Calculated properties

crystal & space group & case & method & remark & result \\
\hline
ZnGaInO4 & P2/m & Mn-on-Ga substitution (Mn_{Ga}), with its cations ordered, in its lowest form at each charge & DD-r²SCAN & the supercell may bias an open shell's anisotropy; not checked against measurements & strain derivative of the defect formation energy, dE_f/dε, for biaxial tension in the (001) plane, q = -1, E_F at the VBM -125 meV/%; dE^f/dε under [100] uniaxial tension, charge state -1, E_F = E_V -14 meV/% \\
m-HfO2 & - & vacancy-F pair (V_{O}–F_{O}), in its lowest form at each charge & HSE06 & the pair may not be bound; the supercell may bias an open shell's anisotropy; not checked against measurements & strain derivative of the defect formation energy, dE_f/dε, for biaxial tension in the (001) plane, q = +2, E_F at the VBM 54 meV/%; dE^f/dε under [100] uniaxial tension, charge state +2, E_F = E_V 69 meV/% \\